Q: What does PBE0-D3(BJ) give for the gas-phase reaction AlMe2(NH2) → AlMe(NH2) + Me (remark: not checked against measurements)?
A: The enthalpy of bond dissociation at 298 K is 336.4 kJ/mol and the ΔS of reaction at T = 298 K and p = 1 bar is 160 J/(mol K).

Task: estimate the r2SCAN result for an O atom (bonded to 2 In, 1 Ga and 1 Zn; 3.92 Å from the defect) at interstitial H (charge +1; as a hydroxyl; nearest metals Zn at 2.4 Å, Zn at 2.5 Å, Ga at 2.6 Å, In at 2.8 Å and Zn at 2.8 Å) in amorphous InGaZnO4 quenched at 270 K/ps (remark: not checked against measurements; a learned potential made the glass; includes a lasting rearrangement of the glass; without the cell's charged background, about 0.2 eV higher per unit of positive charge; with the core hole its sign may differ).
Answer: ΔEB(O 1s, initial state) with respect to the pristine-film O average 0.72 eV and defect-induced initial-state shift in the O 1s binding energy of the same atom 0.08 eV

Q: What does r2SCAN give for an interstitial hydrogen atom (H_{i}) in zinc blende Si0.5Ge0.5 (F-43m) (an ordered alloy, charge +1, C3v symmetry, atom: the defect's H, with 1 Si and 1 Ge as neighbours)?
A: The single-atom spring constant k_max along the stiffest direction with all other atoms clamped is 15.6 eV/Å², the on-site IFC (intermediate axis, other atoms fixed) is 0.38 eV/Å², the smallest eigenvalue of the on-site force-constant matrix with all other atoms held fixed is 0.37 eV/Å² and the ΔZPE (H − D, harmonic approximation) is 48 meV.

Task: estimate the ωB97M-V//ωB97X-D3(BJ) result for the gas-phase ion-pair formation e⁻ + Ga(vinyl)2 → Ga(vinyl)⁺ + C2H3⁻ + e⁻ (remark: not checked against measurements).
Answer: thermochemical reaction threshold ΔE(0 K) 8.89 eV

Task: estimate the r2SCAN result for an In atom (bonded to 5 O at 2.03 to 2.40 Å) in amorphous mixed oxide of indium, gallium and zinc in the atomic proportions 1:3:2 (quenched sample no. 1, free of defects) (remark: such values missed their lab check, which had only other elements; a learned potential made the glass).
Answer: ¹¹⁵In quadrupolar coupling constant C_Q -268 MHz and electric field gradient asymmetry parameter 0.56

Task: estimate the RPBE-D3//r²SCAN+rVV10 result for AlEt3 adsorbed on Si(100)-(2×1), with one Cl on each dimer atom (coverage 0.85 per nm², reacted: split into AlC4H10Cl (with Cl from the surface, unbound) and C2H5 (on Si), 1 Al-C bond opened) (remark: not checked against measurements; counts from the monomer, though the vapour can be largely dimers; other products may be lower).
Answer: reactive adsorption energy relative to the gas-phase molecule (negative = exothermic) -1.47 eV

Q: What does ωB97M-V/SMD//B3LYP-D4 give for the intermediate in the aqueous oxidation of the Si-Si bond of Si(OH)-Si under the dimer of a nine-atom cage cut from Si(100) and capped with H (a cluster model of silicon) by peracetic acid (3 further explicit waters, etchant at 1 mol/L, multistep oxidation; at this point: adduct)?
A: The bond order (Wiberg) of the Si–Si linkage to the departing fragment is 0.85, the q_IAO(central Si) is 0.76 e and the IAO-derived partial atomic charge on the Si being displaced is 0.16 e.

Q: What does HSE06 give for an interstitial nitrogen atom (N_{i}) in ferroelectric orthorhombic HfO2 (remark: a lower state may be missing; the host's gap may be too narrow; this method missed its lab check)?
A: The trap level Et − Ev (+/0) is 2.22 eV, the trap depth Ec − Et (+/0) is 3.85 eV, the trap level Et − Ev (0/-) is 2.69 eV, the trap depth Ec − Et (0/-) is 3.39 eV, the trap level Et − Ev (-/3-) is 3.54 eV and the trap depth Ec − Et (-/3-) is 2.53 eV.

Task: estimate the r2SCAN result for Si3N4 (P63/m) (β-Si3N4-type structure, in compression along [2-1-10], other stresses relaxed) (remark: the structure may change to another form before the highest stress).
Answer: deformation energy (16% compressive strain) 256.3 meV atom⁻¹, deformation energy (16.2% compressive strain) 263.2 meV atom⁻¹, deformation energy (16.5% compressive strain) 270.7 meV atom⁻¹, deformation energy (17% compressive strain) 286.1 meV atom⁻¹, deformation energy (17.5% compressive strain) 301.7 meV atom⁻¹ and deformation energy (18% compressive strain) 317.8 meV atom⁻¹

Task: estimate the r²SCAN + T-matrix and Boltzmann transport result for boron on the carbon site (B_{C}) in 4H-SiC (P6_3mc) (orientation-averaged, quasicubic carbon position in the 4H lattice, uncharged, 1 unpaired e⁻, defect conc. 1 x 10^20 cm^-3) (remark: this method missed its lab check; leaves out scattering by the defect's spin or reorientation; rough, as its electronic state depends on the k-points; the force constants are rough).
Answer: lattice thermal conductivity reduction at room temperature 50 % and 1/κ_defective − 1/κ_pristine at room temperature 2.4 m K/kW

Task: estimate the r2SCAN result for the complex formed by fluorine on the nitrogen site and boron on the gallium site (F_{N}–B_{Ga}) in GaN (charge 0, C3v symmetry, local vibrational mode: the 5th highest of 5, in a phonon gap) (remark: its lab check passed, but had no case like this).
Answer: ¹¹B→¹⁰B isotope shift of the harmonic frequency for the defect's B atom 2.1 cm^-1

Task: estimate the DD-PBE0 on HSE06 geometries result for the complex formed by an oxygen interstitial and zirconium on the silicon site (O_{i}–Zr_{Si}) in low quartz (SiO2) (charge +2, spin 1, about C1 symmetry, nucleus: O with 1 Si at 1.62 Å and 1 Zr at 1.94 Å, 2.62 Å from the atom with the most spin).
Answer: a_iso(¹⁷O) -3.04 MHz, axial component of the ¹⁷O hyperfine tensor, (A∥ − A_iso)/2 -1.73 MHz, ¹⁷O nuclear quadrupole coupling e²Qq/h -3.12 MHz and integrated spin magnetization in the atom's Voronoi volume 0.015 electrons

Task: estimate the r2SCAN result for a Zn atom (bonded to 4 O; 3.35 Å from the defect) at an O vacancy holding one H (charge +1; as H on metal; the missing O was bonded to 1 In and 2 Zn; nearest metals Zn at 1.8 Å, Zn at 1.9 Å, In at 2.8 Å, Zn at 2.8 Å and Zn at 3.3 Å) in amorphous mixed oxide of indium, gallium and zinc in the atomic proportions 1:1:2 (remark: such values missed their lab check; a learned potential made the glass; the sign means little, as η is near 1).
Answer: ⁶⁷Zn quadrupole coupling C_Q (eQV_zz/h) 13.4 MHz and electric field gradient asymmetry parameter 0.91

Task: estimate the rev-vdW-DF2 result for a bilayer of MoSSe (Se-Mo-S from the bottom) on MoSSe (S-Mo-Se from the bottom) in AbA BaB stacking (stacking order: bottom → top, anions: uppercase) (remark: not checked against measurements; sensitive to the choice of valence shells).
Answer: van der Waals gap (distance between facing atomic planes) 3.189 Å

Task: estimate the r²SCAN with HSE06 band edges result for interstitial P in zinc-blende CdS (F-43m) (remark: a lower state may be missing).
Answer: trap level Et − Ev (+/0) 1.32 eV, trap depth Ec − Et (+/0) 0.79 eV, trap level Et − Ev (0/-) 1.86 eV and trap depth Ec − Et (0/-) 0.25 eV

Task: estimate the unimolecular rate theory on r²SCAN-D4//PBE0-D3(BJ) result for gaseous CH3C(CH2)NC(CH3)NCCH2 (10 Pa in 100 Pa of N2) (remark: the same calculation in ωB97M-V missed its lab check on main-group rates; faster routes may be missing).
Answer: log10 of an upper bound on the summed rates of all one-step unimolecular decomposition channels in s⁻¹ at 100 °C -11.6, log10 of an upper bound on the summed rates of all one-step unimolecular decomposition channels in s⁻¹ at 200 °C -5.0, log10 of an upper bound on the summed rates of all one-step unimolecular decomposition channels in s⁻¹ at 300 °C -0.6, log10 of an upper bound on the summed rates of all one-step unimolecular decomposition channels in s⁻¹ at 400 °C 2.4 and temperature where the upper bound to the summed rate of one-step unimolecular decomposition pathways equals 0.01 s⁻¹ 265 °C

Q: What does harmonic transition-state theory on rev-vdW-DF2 give for the decomposition of surface-bound RuO3 to surface-bound RuO2 and O on Ru(0001) with 15.7 coadsorbed Si atoms per nm² (slab area 1.02 × 10⁻¹⁴ cm² per cell) (remark: this method missed its lab check on clean surfaces' barriers; the surface itself rearranges; an adsorbed state may be short-lived; the barrier may be far too high, as the path may not begin at the reactant's lowest pose; the layer is metastable; only an estimate, as no saddle converged)?
A: The log10 of the forward rate constant in s⁻¹ at 200 °C is 8.9, the log10 of the forward rate constant in s⁻¹ at 300 °C is 9.7 and the log10 of the forward rate constant in s⁻¹ at 400 °C is 10.2.

Q: What does PBEsol give for substitutional W on Co sites at the Σ11 (113)[1-10] STGB in fluorite CoSi2 (solute coverage 1.07 atoms/nm²) (remark: not checked against measurements)?
A: The energy of segregation from the same kind of site in bulk CoSi2 to the most stable site (negative if bound) is -1.72 eV.

Q: What does ωB97M-V/SMD//B3LYP-D4 give for hydrolysis of the B-O bond in B(OH)F-OSi(OH)3 (a borosilicate glass cluster model) by water in aqueous solution (associative pathway in pure water, 3 extra explicit H2O) (remark: this method missed its lab check)?
A: The relative free energy of the product complex (PC) at 25 °C, with the sum of the isolated reactants set to zero is 8.8 kJ/mol.

Q: What does binary-encounter-Bethe (BEB) theory on Hartree-Fock orbitals with an ωB97M-V threshold give for gaseous IrH(CO)3 (name: tricarbonylhydridoiridium) (remark: not checked against measurements; Hartree-Fock's electronic state may differ from DFT's)?
A: The maximum of the total ionization cross section σ_ion(E) for electron collisions is 13.6 Å² and the energy of the electron-impact ionisation cross-section maximum is 88 eV.

Task: estimate the rev-vdW-DF2//r²SCAN+rVV10 result for the reaction S(g) → S(surface) on initially bare Mo(100), after adsorbing 15.2 S per nm² (0.79 nm² cell) (remark: r2SCAN+rVV10 missed its lab check; a rebuilt layer, which a real surface needn't reach; r2SCAN+rVV10's magnetism here may be an artefact).
Answer: average reaction energy from zero to this coverage -5.36 eV

Q: What does r²SCAN-D4//ωB97X-D3(BJ) give for ZrI⁺ formation from gas-phase ZrClI (e⁻ + ZrClI → ZrI⁺ + Cl + 2e⁻) (remark: not checked against measurements)?
A: The thermochemical reaction threshold ΔE(0 K) is 11.80 eV.

Q: What does ωB97X-D3(BJ) give for gaseous TiCl4(NH3)⁺ (doublet, cation of: amminetetrachlorotitanium)?
A: The highest Hirshfeld-partitioned spin population at a single Cl center is 0.52 and the sum of Hirshfeld atomic spin populations over the NH3 ligand is 0.00.

Q: What does transition-state theory on r²SCAN+rVV10 give for Rh adatom at a close-packed W(110) step (remark: this method missed its lab check on barriers; the slab's magnetism may be an artefact)?
A: The adatom jump rate per path on the terrace at 25 °C is 0.011 s⁻¹, the adatom jump rate per path on the terrace at 100 °C is 7.6 s⁻¹, the adatom jump rate per path on the terrace at 250 °C is 13000 s⁻¹ and the adatom jump rate per path on the terrace at 400 °C is 840000 s⁻¹.